Simulation summary

Task: estimate the LAK with a full core hole on r2SCAN geometries result for an O atom (neighbours Ga at 1.79 Å (which has 4 O), Zn at 1.91 Å (4 O), Zn at 1.96 Å (4 O)) in InGaZnO4 in a low-density amorphous state at 5.24 g/cm³ (pristine, quenched model 1, 1 eV broadening, energies calibrated against the measured ZnO peak) (remark: not checked against measurements; a learned potential made the glass).
Answer: O K-edge σ_abs at peak 1 of 2 0.96 Mb and O K-edge XAS intensity at the top of peak 2 of 2 (as a cross section) 1.06 Mb

Q: What does r2SCAN with half a core hole give for an O atom (neighbours Ga at 1.87 Å (which has 4 O), Ga at 1.89 Å (5 O), Ga at 2.07 Å (6 O), Ga at 2.32 Å (5 O)) in am-Ga2O3 (pristine, quenched model 4, 1 eV broadening, energies calibrated against the measured ZnO peak) (remark: not checked against measurements; a learned potential made the glass)?
A: The O K-edge σ_abs at peak 1 of 3 is 1.35 Mb, the O K-edge XAS intensity at the top of peak 2 of 3 (as a cross section) is 0.85 Mb and the O K-edge XANES intensity at the top of peak 3 of 3 (as a cross section) is 1.05 Mb.